{"formula": "wurtzite GaN", "sg": "P6_3mc", "case": "calcium-for-gallium substitution complexed with a phosphorus-for-nitrogen substitution, charge 0, spin 1/2, about C3v symmetry, nucleus: Ga with 4 N at 1.96 to 1.97 Å, 3.06 Å from the atom with the most spin", "xc": "DD-PBE0 on HSE06 geometries", "quadrupole coupling eQVzz/h of ⁶⁹Ga [MHz]": 1.08, "net spin on the atom (in its Voronoi cell) [electrons]": 0.001}
{"formula": "monoclinic Ga2O3", "case": "tungsten-for-gallium substitution, charge 0, spin 3/2, on the Ga site with 6 O at a mean 2.00 Å, about Cs symmetry, nucleus: Ga with 4 O at 1.83 to 1.87 Å, 3.33 Å from the atom with the most spin", "xc": "r2SCAN on HSE06 geometries", "quadrupole coupling eQVzz/h of ⁶⁹Ga [MHz]": 18.5, "net spin on the atom (in its Voronoi cell) [electrons]": 0.006}